* hexagonal Ti5Si3 in No. 193, vacancy-mediated Sb diffusion, starting from an Sb_Ti–V_Ti pair, whose minimum-energy arrangement puts Sb on the Si sublattice: PBEsol on r2SCAN geometries (remark: not checked against measurements; the host rearranges differently round the pair and the lone vacancy) solute–vacancy binding enthalpy at 0 K (positive when the pair is bound) 0.48 eV
* V2N in P-31m, Bi migration by the vacancy mechanism, on V's site, paired with a vacancy of V: DFT-r2SCAN (remark: not checked against measurements; the host rearranges differently round the pair and the lone vacancy) solute–vacancy binding enthalpy at 0 K (positive when the pair is bound) 3.11 eV
* RhSi in Pnma, Ge migration by the vacancy mechanism, on Si's site, paired with a vacancy of Si, axes b < a < c: RPBE on r2SCAN geometries (remark: not checked against measurements) solute–vacancy binding enthalpy at 0 K (positive when the pair is bound) 0.10 eV
* cubic NiAl in No. 221, vacancy-mediated vanadium diffusion, on the Ni sublattice, in a pair with one Ni vacancy: optB86b-vdW on r2SCAN geometries (remark: not checked against measurements) solute–vacancy binding enthalpy at 0 K (positive when the pair is bound) 0.11 eV
* hexagonal NbSi2 in No. 180, vacancy-mediated Sb diffusion, on the Si sublattice, in a pair with one Si vacancy: RPBE on r2SCAN geometries (remark: not checked against measurements) solute–vacancy binding enthalpy at 0 K (positive when the pair is bound) 0.64 eV
* cubic NbC in No. 225, vacancy-mediated Pt diffusion, on the C sublattice, in a pair with one C vacancy: optB86b-vdW on r2SCAN geometries (remark: not checked against measurements) solute–vacancy binding enthalpy at 0 K (positive when the pair is bound) 0.01 eV
* tetragonal Ru2Al3 in No. 139, vacancy-mediated Cr diffusion, on the Al sublattice, in a pair with one Al vacancy: PBEsol on r2SCAN geometries (remark: not checked against measurements) solute–vacancy binding enthalpy at 0 K (positive when the pair is bound) 0.34 eV
* cubic HfN in No. 225, vacancy-mediated Sn diffusion, on the Hf sublattice, in a pair with one Hf vacancy: DFT-r2SCAN (remark: not checked against measurements) solute–vacancy binding enthalpy at 0 K (positive when the pair is bound) 0.21 eV
* hexagonal TaSi2 in No. 180, vacancy-mediated Zr diffusion, on the Ta sublattice, in a pair with one Ta vacancy: DFT-r2SCAN (remark: not checked against measurements) solute–vacancy binding enthalpy at 0 K (positive when the pair is bound) 0.12 eV
* orthorhombic IrSi in No. 62, vacancy-mediated In diffusion, at a Si lattice site with a paired Si vacancy, cell axes ordered b < a < c: DFT-r2SCAN (remark: not checked against measurements) solute–vacancy binding enthalpy at 0 K (positive when the pair is bound) 0.42 eV
* hexagonal VN in No. 187, vacancy-mediated La diffusion, substituting for V, as a complex with a vacant V site: optB86b-vdW on r2SCAN geometries (remark: not checked against measurements; a structure wasn't relaxed in its final electronic state) solute–vacancy binding enthalpy at 0 K (positive when the pair is bound) 2.28 eV
* trigonal Ta2C in No. 164, vacancy-mediated Li diffusion, on the Ta sublattice, in a pair with one Ta vacancy: DFT-r2SCAN (remark: not checked against measurements) solute–vacancy binding enthalpy at 0 K (positive when the pair is bound) 1.03 eV
* W2C in P-31m, Cd migration by the vacancy mechanism, on W's site, paired with a vacancy of W: optB86b-vdW on r2SCAN geometries (remark: not checked against measurements) solute–vacancy binding enthalpy at 0 K (positive when the pair is bound) 0.51 eV
* Ni2Al3 in P-3m1, K migration by the vacancy mechanism, on Ni's site, paired with a vacancy of Ni: DFT-r2SCAN (remark: not checked against measurements; the host rearranges differently round the pair and the lone vacancy; in the lowest pair an atom of Al has filled the Ni vacancy and left its own site empty) solute–vacancy binding enthalpy at 0 K (positive when the pair is bound) 2.85 eV
* AuAl2 in Fm-3m, Y migration by the vacancy mechanism, on Al's site, paired with a vacancy of Al: PBEsol on r2SCAN geometries (remark: not checked against measurements; may not be converged with the cell's size) solute–vacancy binding enthalpy at 0 K (positive when the pair is bound) 0.68 eV
* orthorhombic Ni2Si in No. 62, vacancy-mediated Cr diffusion, at a Ni lattice site with a paired Ni vacancy, cell axes ordered b < a < c: RPBE on r2SCAN geometries (remark: not checked against measurements) solute–vacancy binding enthalpy at 0 K (positive when the pair is bound) 0.11 eV